{"formula": "ordered InP0.5As0.5 (010)", "sg": "Cm", "case": "slab thickness = 10.6 Å", "xc": "HSE12", "theoretical smallest direct gap [eV]": 1.755}
{"formula": "delta-LiAlO2 (110)", "case": "slab thickness = 9.6 Å", "xc": "r2SCAN", "surface energy [J/m2]": 2.23}
{"formula": "Pt2AuZn7 (11-20)", "sg": "P3m1", "case": "slab thickness = 8.5 Å", "xc": "HSE06", "density of states within about 0.2 eV of the Fermi level [states/eV per atom]": 0.284}
{"formula": "La2Pd6Al", "sg": "P-3m1", "xc": "SevenNet-l3i5 (machine-learned potential)", "volume [Å³/atom]": 19.6}
{"formula": "Pt3Ga (101)", "sg": "I4/mcm", "case": "slab thickness = 9.0 Å", "xc": "rev-vdW-DF2", "density of states within about 0.2 eV of the Fermi level [states/eV per atom]": 0.741}
{"formula": "CaAuBiSe3", "sg": "P21/m", "case": "(010) surface, 4.0 Å film", "xc": "PBEsol", "ionization potential [eV]": 5.30}
{"formula": "ScAgSnS4", "sg": "Imma", "xc": "PBEsol", "formation energy [eV/atom]": -0.93}
{"formula": "YZnRhGe2 (100)", "sg": "I-4m2", "case": "slab thickness = 8.0 Å", "xc": "PBEsol", "surface energy [J/m2]": 1.47}